First-principles data

gaseous SiHBr2I⁺, doublet, cation of: dibromoiodosilane by ωB97X-D3(BJ) => largest Br-Si-H angle 117 degrees, smallest Br-Si-I angle 82 degrees, largest Br-Si-I angle 114 degrees, H-Si-I angle 110 degrees